a free-standing (111) film of 4 cation layers cut from brookite (Pbca) TiO2, indexed on a 9.2 × 5.4 × 5.1 Å cell, with 4 H2O taken up on each face per 74 Å² cell by r2SCAN on r2SCAN+rVV10 geometries (remark: the same calculation in r2SCAN+rVV10 missed its lab check) => E$_{surf}$ (mean of both faces, relative to the crystal and free H2O at 0 K) -0.03 J/m^2, mean H$_2$O uptake energy per molecule, relative to the adsorbate-free film (negative if downhill) -1.181 eV
substrate-free (100) slab of 6 cation planes cut from body-centered tetragonal ZnO (space group P42/mnm), indexed with a = 5.5 Å, b = 5.5 Å, c = 3.3 Å, (2×1) slab, each surface with 2 adsorbed H$_2$O per 36 Å² by r2SCAN+rVV10 (remark: this method missed its lab check) => E$_{surf}$ (mean of both faces, relative to the crystal and free H2O at 0 K) -0.07 J/m^2, mean H$_2$O uptake energy per molecule, relative to the adsorbate-free film (negative if downhill) -1.109 eV
a free-standing (100) film of 8 cation layers cut from non-polar orthorhombic (Pbcn) Hf0.5Zr0.5O2, indexed on a 4.9 × 5.7 × 5.2 Å cell, Hf and Zr in alternate planes, bare by r2SCAN+rVV10 (remark: not checked against measurements; it may have no barrier to the lower form; only metastable) => E$_{surf}$ (mean of both faces) 2.26 J/m^2, energy difference E − E$_m$ (m: bulk monoclinic P21/c phase) 654.2 meV per cation, ΔE above the lowest-energy configuration found for the same film 35 meV per cation, magnitude of the vacuum-level offset between the two faces 0.00 eV
vacuum-separated ZrO$_2$ (010) slab containing 5 cation layers and constructed from the monoclinic structure (space group P21/c), before adsorption by LDA on r2SCAN+rVV10 geometries (remark: not checked against measurements) => E$_{surf}$ (mean of both faces) 1.58 J/m^2, energy difference E − E$_m$ (m: bulk monoclinic P21/c phase) 529.4 meV per cation, magnitude of the vacuum-level offset between the two faces 0.00 eV
t-HfO$_2$ (112) slab in vacuum (P42/nmc, 8 cation layers), Miller indices referred to a 3.6 × 3.6 × 5.2 Å cell, NH substituted for O, 1 per 36 Å² surface cell on each side by one-shot HSE06 on r2SCAN+rVV10 orbitals and geometries (remark: not checked against measurements; it may have no barrier to the lower form; only metastable) => E$_{surf}$ (mean of both faces, relative to the crystal and free NH3 and H2O at 0 K) 1.96 J/m^2, E$_{form}$ referenced to monoclinic P21/c bulk and free molecular NH$_3$ and H$_2$O at 0 K 711.7 meV per cation
TiN in Fm-3m, (243) surface, unreconstructed, vicinal to N-ended (111), lowest-energy edge termination in PBEsol at midway chemical potentials, whose least coordinated atom is N with 3 neighbours, with 1 fewer N atom per period than the crystal and its terraces would have by r2SCAN+rVV10 on rescaled PBEsol geometries (remark: not checked against measurements) => E$_{surf}$ (chemical potentials midway between the pure elements' limits) 3.05 J/m^2
(001) slab in vacuum with 6 cation layers cleaved from bulk α-PbO$_2$-type SnO$_2$ (space group Pbcn), indexed with a = 4.7 Å, b = 5.7 Å, c = 5.2 Å, (2×1) slab, each surface with 3 adsorbed HF per 54 Å² by r2SCAN+rVV10 (remark: not checked against measurements) => E$_{surf}$ (mean of both faces, relative to the crystal and free HF at 0 K) -0.01 J/m^2, ΔE vs. bulk rutile (P42/mnm) + free HF at 0 K 37.0 meV per cation, excess energy of the underlying bulk polymorph over bulk rutile (P42/mnm) 41.3 meV per cation, mean HF uptake energy per molecule, relative to the adsorbate-free film (negative if downhill) -2.150 eV